Simulation summary

## m-Hf0.5Zr0.5O2 (101) slab in vacuum (P21/c, 8 cation layers), Hf planes alternating with Zr planes, H2O coverage: 3 per 41 Å² cell on each face
r²SCAN+rVV10 results
remark: not checked against measurements
cation layer 1–2 spacing change vs. bulk (layer 1 at surface, avg. of both sides): -4.9 %
cation layer 2–3 spacing change vs. bulk (layer 1 at surface, avg. of both sides): 3.1 %
cation layer 3–4 spacing change vs. bulk (layer 1 at surface, avg. of both sides): -0.3 %
cation layer 4–5 spacing change vs. bulk (layer 1 at surface, avg. of both sides): 1.4 %

## alpha-quartz SiO2 (space group P3221), P on Si's site next to Zr on Si's site, charge 0, spin 1/2, about C1 symmetry, nucleus: Si with 4 O at 1.61 to 1.63 Å, 3.02 Å from the atom with the most spin
PBEsol on HSE06 geometries results
remark: this charge is never the stable one
atomic spin population (Voronoi partitioning): 0.014 electrons

## GaN, H–As defect pair (H(i)–As(N)), charge 0, spin 1/2, about Cs symmetry, nucleus: H with 1 N at 1.06 Å and 1 Ga at 1.82 Å, part of the defect, 1.82 Å from the atom with the most spin
DD-PBE0 on HSE06 geometries results
remark: this charge is never the stable one
isotropic component of the ¹H hyperfine tensor: -42.2 MHz
¹H anisotropic hyperfine constant b (A∥ = a + 2b): 37.9 MHz
atomic spin population (Voronoi partitioning): 0.232 electrons

## TiO2(101) (anatase, clean surface), ordered monolayer of the thiol C11H25NS (R-SH → RS* + H*, R = 11-aminoundecyl, H* on a surface anion), 2.58 molecules per square nanometre, with 1 in the computational cell
optB88-vdW on rev-vdW-DF2 geometries results
remark: not checked against measurements; protons moved, so the layer isn't quite the equation's product
per-molecule reaction energy ΔEr (from the uncoated surface and gaseous reactant, ΔEr < 0 favorable): -2.20 eV

## clean monoclinic HfO2(-111) slab, W atom (in F5W; bonded to 5 F, and to 2 O of the surface) of the adsorbed product of the step WF6 → WF5* + F*, areal coverage of 0.76 per square nanometer
r²SCAN on r²SCAN+rVV10 geometries results
remark: the product may have lower forms; less sure, as electrons probably drifted into a level that the hole pulls down
Bader charge of W with the core hole (hole charge included): 3.06 e
ΔN_Bader of the adsorbate (core-hole state minus ground state, overestimates charge transfer): 0.69

## Ta (space group No. 229), substitutional Ca dopant
RPBE on r²SCAN geometries results
remark: not checked against measurements; may not be converged with the cell's size
E_sol(Ca) vs. bulk Ca: 3.15 eV

## reaction Cu(dmap)2* → Cu(CH3N(CH3)CH2C(CH3)O)(dmap)* + H* on Al-terminated θ-CuAl2(001) precovered with 16.4 H per nm², 1.83 nm² cell, dmap: 1-dimethylamino-2-propoxide
rev-vdW-DF2 results
remark: this method missed its lab check on clean surfaces' barriers; the surface itself rearranges; a bond is so stretched that an adsorbate may be little more than its pieces; the layer rearranges into a higher form than its reference, and a lower one may exist; an adsorbed state may be short-lived; it may split as it lands; the saddle has no imaginary mode on a rigid slab; may include a further rebuilding of the surface
Ea from the adsorbed reactant: 1.99 eV

## 4H-SiC, Si-site vanadium complexed with C on the Si site, 4H polytype, charge +1, on the Si site with 4 C at 1.88 to 1.89 Å and the Si site with 4 C at 1.89 to 1.90 Å, atom: Si with 4 C at 1.87 to 1.92 Å, 3.0 Å from the defect
r²SCAN ΔSCF results
remark: such values missed their lab check; the frozen core may make Si's shifts 10 to 20% too large
silicon 2p core-electron binding energy minus its value at the same site in the defect-free lattice: 0.47 eV
Si 2p core-level shift with respect to the site-averaged pristine bulk value: 0.45 eV
initial-state Si 2p binding-energy shift with respect to the corresponding site in the pristine crystal: 0.53 eV
screening contribution to the Si 2p binding-energy shift with respect to the corresponding site in the pristine crystal: -0.06 eV

## amorphous In-Ga oxide (In:Ga = 1:2), Ga atom (with a share of the trapped electrons; neighbours O at 1.84, 1.89 and 1.94 Å; nearest metal In at 2.55 Å; 1.39 Å from the defect) at an O vacancy (charge 0; the missing O was bonded to 2 In and 1 Ga; nearest metals Ga at 1.4 Å, In at 2.1 Å, In at 2.5 Å, Ga at 2.9 Å and Ga at 3.3 Å)
r²SCAN results
remark: not checked against measurements; a learned potential made the glass; with the core hole its sign may differ
Ga 1s binding energy shift without final-state effects, relative to the Ga average in the defect-free film: -0.06 eV
initial-state ΔBE(Ga 1s) vs. the same atom without the defect: 0.21 eV

## gaseous FSO3H, name: fluorosulfonic acid
binary-encounter-Bethe (BEB) theory on G0W0 levels//ωB97X-D3(BJ) results
remark: not checked against measurements
electron-impact TICS at 200 eV: 7.21 Å²
electron-impact TICS at 500 eV: 4.64 Å²
electron-impact TICS at 1000 eV: 2.92 Å²

## Y_Zr in a-Ru50Zr50, site-averaged
RPBE on r²SCAN geometries results
remark: not checked against measurements; a learned potential made the glass; only 1 site gave a value; sites were chosen for an easy hop of the host's atom
Eb(solute–V_Zr), neighbouring pair, positive for attraction: 0.31 eV

## amorphous Ga-Zn-O with Ga:Zn = 1:1, O atom (bonded to 2 Ga and 1 Zn; 2.89 Å from the defect) at an O vacancy (charge +2; the missing O was bonded to 2 Ga and 1 Zn; nearest metals Ga at 2.7 Å, Ga at 3.2 Å, Ga at 3.3 Å, Zn at 3.4 Å and Ga at 3.5 Å)
LAK on r²SCAN geometries results
remark: such values missed their lab check; a learned potential made the glass; includes a lasting rearrangement of the glass
¹⁷O quadrupole coupling constant (C_Q): 4.97 MHz

## HI* on CH2CHCHCH2-precovered Mo(110), 1.8 CH2CHCHCH2 nm⁻², periodic surface cell of 1.12 square nanometres
rev-vdW-DF2 results
remark: this method missed its lab check on clean surfaces; an adsorbed state may be short-lived; the layer has a lower arrangement that the search missed
ΔΔE_ads vs. clean surface (positive = weaker binding): 0.06 eV

## the reaction Ru(Me-amd)2(CO)2* → Ru(Me-amd)(CO)2* + Me-amd* on Ru(0001) precovered with 5.0 H per nm², 1.59 nm² cell, Me-amd: N,N'-dimethylacetamidinate
r²SCAN+rVV10//rev-vdW-DF2 results
remark: the same calculation in rev-vdW-DF2 missed its lab check on clean surfaces' barriers; the search may have missed a lower arrangement of the layer; the clean surface was searched harder than the layer
transition-state destabilisation relative to the clean surface, both energies referenced to the gas (positive = less stable): 0.23 eV

## Y2O3 (bulk) (space group Ia-3), etch reaction 1/2 Y2O3(s) + 3 CF3COOH(g) → Y(CF3COO)3(g) + 1.5 H2O(g)
rev-vdW-DF2//r²SCAN+rVV10 results
remark: only r2SCAN+rVV10 has a lab check's verdict
overall ΔE per removed atom: 0.39 eV

## pre-reaction complex of the gas-phase ligand exchange WH(CH3)5 + AlH3 → WH2(CH3)4 + AlH2(CH3), in the singlet electronic state
r²SCAN-D4//ωB97X-D3(BJ) results
remark: not checked against measurements
relative enthalpy at 298 K (vs. separated reactants): -132.2 kJ mol⁻¹